Computed values

Calculations on an O atom (neighbours Ga at 1.83 Å (which has 4 O), Ga at 1.92 Å (4 O), In at 2.28 Å (4 O); 2.8 Å from the defect) at an O vacancy (charge 0; the missing O was bonded to 2 In and 2 Ga; nearest metals In at 1.6 Å, Ga at 2.0 Å, Ga at 2.4 Å, In at 2.6 Å and Zn at 2.9 Å) in InGaZnO4 in the amorphous state (1 eV broadening, energy scale calibrated to ZnO's measured peak) with r2SCAN with half a core hole (remark: such values missed their lab check; a learned potential made the glass) yield an oxygen K-edge photoabsorption onset (defined by σ reaching 0.25 Mb) of 530.94 eV, an intensity-weighted mean energy of the O K-edge absorption (528–548 eV) of 538.75 eV, an energy of the 1st of 3 peaks in the oxygen K-edge X-ray absorption spectrum of 533.8 eV, an E_peak (O K-edge XAS, 2nd of 3 peaks) of 536.8 eV and an O K-edge absorption peak energy (3rd of 3 peaks) of 542.1 eV.